r2SCAN predicts that tetragonal CoTi2 (space group I4/mcm, No. 140) has a density of states within about 0.2 eV of the Fermi level of 1.120 states/eV per atom.